Calculated properties

Compound  Space group  Functional  Intrinsic spin Hall conductivity calculated with r²SCAN [ħ/e S/cm]  r2SCAN spin Hall conductivity with spin polarization parallel to the spin current [ħ/e S/cm]
Bi₃SbAs₂  No. 156  r²SCAN, intrinsic part, bands filled at 300 K  454  361
Bi₉Sb₄As₃  No. 166  r²SCAN, intrinsic part, bands filled at 300 K  1188  68
CdBi₆Te₄  No. 166  r²SCAN, intrinsic part, bands filled at 300 K  361  204
Bi₃PbTl₄  No. 156  r²SCAN, intrinsic part, bands filled at 300 K  480  140